First-principles data

r2SCAN+D3(BJ) predicts that Li2AlGaTe4 in I-4 (remark: doubtful: it includes the strain energy of another functional's geometry) has an E_mix (ref. LiGaTe₂ and LiAlTe₂, both I-42d) of 0.696 meV per atom.